α-cristobalite SiO2(101) with 4.9 single silanols per nm², band of the Si-O stretch of OH bonded to Hf and Si (one mode per cell) at the reacting site before the step O-HfCl3* + tBuOH → O-HfCl2(OtBu)* + HCl (earlier: HfCl4 binds at O-H and loses Cl as HCl), 1.6 nm² cell | r2SCAN+rVV10 (remark: such values missed their lab check in r2SCAN+rVV10; less sure, as it couples to atoms that were held) | harmonic frequency ω 830 cm⁻¹ | ω<sub>harm</sub> (D in place of H) 808 cm⁻¹